Simulation summary

[SCAN0] BaAuO₂ (barium gold oxide) (C2/m, #12): calculated smallest direct gap = 4.038 eV
[LDA] Al4C2SSe (I-4): ΔE_f = -0.53 eV per atom
[PBEsol] La₃LuAu₄O₄ (lanthanum lutetium gold oxide) (I4mm, #107): atomic volume = 19.0 Å³ per atom
[optPBE-vdW] Sr₂GeI₆ (R3̄m, #166) (remark: without LO-TO splitting): highest Γ-point phonon frequency = 163 cm^-1
[r²SCAN] intermetallic V₄Al₃ (I4/mmm, #139): resistivity ρ at 300 K = 19.0 uOhm cm
[PET-MAD-S 1.6 (machine-learned potential)] Hf₂AlSi₂ (hafnium aluminum silicide) (Immm, #71), +1.6% equibiaxial strain in (010) (remark: without LO-TO splitting): highest Γ-point phonon frequency = 444 cm^-1
[PBEsol] Pb₅S₃Se₂ (R3̄m, #166) (remark: without LO-TO splitting): highest Γ-point phonon frequency = 227 cm^-1
[PBEsol+DMFT] NbWAu2 (Pmmm): largest paramagnetic-state d-shell local moment at long times = 0.147 μB, instantaneous d-shell moment (maximum over sites) = 1.739 μB, m*/m_band = 1.048
[MS2] intermetallic InSn (P6̄m2, #187): atomic volume = 25.6 Å³ per atom
[r²SCAN] intermetallic La₃Au (P4/mmm, #123): calculated energy band gap = 0.00 eV
[r²SCAN] Cu₂ZnCl₄ (copper zinc chloride) (I4̄2m, #121): atomic volume = 21.6 Å³ per atom
[PBEsol] AlIn3Sb2Bi2 (Fmm2): ΔE_f = 0.00 eV per atom
[HSE06] RbCaH₃ (rubidium calcium hydride) (Pm3̄m, #221): lowest zone-center optical phonon frequency (negative if imaginary) = 100.9 cm^-1
[LDA] CsRbSn₂O₃ (cesium rubidium tin oxide) (R3̄m, #166) (remark: without LO-TO splitting): highest Γ-point phonon frequency = 675 cm^-1
[r²SCAN+rVV10] MoOBr₂Cl₂ (P1, #1): atomic volume = 24.4 Å³ per atom
[PBEsol] CaLaZnNbO₆ (P1, #1): isotropic shear modulus μ (Hill approximation) = 52.89 GPa, Young's modulus (Voigt–Reuss–Hill average) = 142.2 GPa, Poisson's ratio ν_H in the Hill approximation = 0.345, isotropic aggregate V_P = 6.170 km s⁻¹, shear sound speed (polycrystalline) = 3.005 km s⁻¹